Simulation summary

compound; symmetry; method; result
Ga₂ZnNb; I4̄m2; r2SCAN meta-GGA; "ε2 at 3 eV excluding the intraband (Drude) term 18; ε2 at 5 eV excluding the intraband (Drude) term 19"
Sc₆As₂S; C2/m; r2SCAN meta-GGA; "normalized volume derivative of the magnetic moment, (V/M)(dM/dV) 1.44; B 80.9 GPa"
Te₃Se; C2/m; r2SCAN+rVV10; "ε1 at 633 nm -35; optical dielectric constant (imaginary part, 633 nm) 11"
Bi₄SnIn₃; C2/m; r2SCAN+rVV10; DOS at EF with SOC 0.47 per eV per atom
FeBi₃Ba₄O₁₂; Im3̄m; r2SCAN+U; on-site magnetic moment m_Fe 3.91 μ_B
anti-ThCr2Si2-type BiEr₂O₂; -; r2SCAN meta-GGA; "electron occupation of the 2p subshell per oxygen atom 4.9; normalized first moment of the occupied O 2p projected density of states about EF -5.06 eV"
CoNa₂Cl₂F₂; C2/m; r2SCAN+U; "hole effective mass along [010] 5.9 m_e; effective hole mass 17° away from the [101̄] direction 13 m_e; effective hole mass 20° away from the [101] direction 33 m_e"
Bi₂BaO₄; C2/m; r2SCAN+rVV10; "conduction-band mass along the layers 0.36 m_e; electron effective mass mn* (density of states) 1.0 m_e; effective density of states in the conduction band at 300 K 2.6e+19 cm⁻³; energy of the next conduction band above the lowest one 0.36 eV; mh 2.2 m_e; hole effective mass parallel to the layers 1.9 m_e"
AgTi₂Hf; P4/mmm; r2SCAN meta-GGA; "electron occupation of the 5d subshell per hafnium atom 3.2; normalized first moment of the occupied Hf 5d projected density of states about EF -1.52 eV; electron occupation of the 3d subshell per titanium atom 2.9; normalized first moment of the occupied Ti 3d projected density of states about EF -1.10 eV; electron occupation of the 4d subshell per silver atom 9.7; normalized first moment of the occupied Ag 4d projected density of states about EF -5.30 eV"
YTlSiS₄; P2₁2₁2₁; r2SCAN+rVV10; centroid of the occupied S 3p PDOS (E_VBM = 0) -1.93 eV
Zn₂AgMgY₄; R3̄m; r2SCAN meta-GGA; "main component Vzz of the EFG tensor at Zn 0.44 ×10²¹ V/m²; asymmetry parameter of the electric field gradient at Zn 0.00; unsigned quadrupole coupling constant (QCC) of Zn 1.31 MHz; highest NQR transition frequency for Zn 0.394 MHz"
Ca3InSn3; C2/m; r2SCAN meta-GGA; DOS at EF with SOC 0.40 per eV per atom
RuSr₃LiO₆; R3̄c; r2SCAN meta-GGA; "∂Eg/∂p -9.4 meV/GPa; calculated derivative of the band gap with respect to ln V 0.99 eV; calculated slope of the minimum direct gap vs. ln(V/V0) 0.99 eV; normalized volume derivative of the magnetic moment, (V/M)(dM/dV) 0.11; B 105 GPa"
GaSc₄S₃; I4/mmm; r2SCAN meta-GGA; "electron occupation of the 3d subshell per scandium atom 1.9; normalized first moment of the occupied Sc 3d projected density of states about EF -3.01 eV; electron occupation of the 4s subshell per gallium atom 1.3; normalized first moment of the occupied Ga 4s projected density of states about EF -6.44 eV; electron occupation of the 4p subshell per gallium atom 2.7; normalized first moment of the occupied Ga 4p projected density of states about EF -1.57 eV"
C₁₉H₁₅NO₄; P1̄; r2SCAN+rVV10; "electron occupation of the 2p subshell per carbon atom 2.7; centroid of the occupied C 2p PDOS (E_VBM = 0) -5.07 eV; electron occupation of the 1s subshell per hydrogen atom 0.7; centroid of the occupied H 1s PDOS (E_VBM = 0) -5.58 eV; electron occupation of the 2p subshell per oxygen atom 4.5; centroid of the occupied O 2p PDOS (E_VBM = 0) -3.74 eV"
Zr2Co2Ga; Immm; r2SCAN meta-GGA; "resistivity × MFP, worst axis 20.5 ×10⁻¹⁶ Ω m²; current spin polarization 30 %"